Computed values

L12 NbRu3 (space group Pm-3m)
functional: PBEsol + Boltzmann transport
remark: the same calculation in r2SCAN missed its lab check
intrinsic (phonon-limited) resistivity ρ at 295 K: 11.9 uOhm cm
intrinsic (phonon-limited) resistivity ρ at 373 K: 15.4 uOhm cm